Formula	System	Functional	Remark	Result
clean Ir(111) surface	Si atom (bonded to 2 F, and to 2 Ir of the surface) of intact adsorbed SiF2, adsorption density 0.98 nm⁻²	r2SCAN+rVV10	-	r(Si-F) 1.59 Å; adsorbate–substrate bond distance d(Si–Ir) 2.33 Å; z coordinate relative to the highest non-hydrogen atom of the slab without adsorbate 2.0 Å
clean Ru(0001) surface	Si atom (in C2H6FSi; bonded to F and 2 C, and to Ru of the surface) of reacted SiMe3F (split into C2H6FSi (on Ru) and CH3 (on Ru)), adsorption density 0.99 nm⁻²	r2SCAN+rVV10	other products may be lower	r(Si-F) 1.68 Å; r(Si-C) 1.88 Å; adsorbate–substrate bond distance d(Si–Ru) 2.43 Å; z coordinate relative to the highest non-hydrogen atom of the slab without adsorbate 2.3 Å
clean (110) surface of RuAl	Si atom (bonded to 2 F, and to 2 Ru of the surface) of intact adsorbed SiF2, adsorption density 1.00 nm⁻²	r2SCAN+rVV10	-	r(Si-F) 1.61 Å; adsorbate–substrate bond distance d(Si–Ru) 2.36 Å; z coordinate relative to the highest non-hydrogen atom of the slab without adsorbate 1.9 Å
(101) face of alpha-cristobalite (SiO2) bearing 4.9 fluorine atoms per square nanometer	surface Si atom (bonded to F and 2 O, and to O of the adsorbate; 1.5 Å below the adsorbate-free surface's top heavy atom) beside adsorbed atomic O, adsorption density 0.61 nm⁻²	r2SCAN+rVV10	a bond of the surface opens	r(Si-F) 1.57 Å; Si-O bond length (min) 1.60 Å; max. Si-O bond distance 1.61 Å; Si(surface)-O(adsorbate) bond distance 1.65 Å
Si(100)-(2×1), with one F on each dimer atom	surface Si atom (bonded to F and 3 Si; 1.5 Å below the surface's top heavy atom; one of 8 alike)	r2SCAN+rVV10	-	r(Si-F) 1.60 Å; shortest Si-Si bond distance 2.35 Å; maximum Si–Si bond length 2.42 Å
surface-hydroxylated (0001) α-Al2O3 (areal density of bridging OH = 15.3 nm⁻²)	Si atom (bonded to 2 F, and to O of the surface) of intact adsorbed SiF2, adsorption density 0.73 nm⁻²	r2SCAN+rVV10	-	r(Si-F) 1.65 Å; adsorbate–substrate bond distance d(Si–O) 1.85 Å; z coordinate relative to the highest non-hydrogen atom of the slab without adsorbate 1.9 Å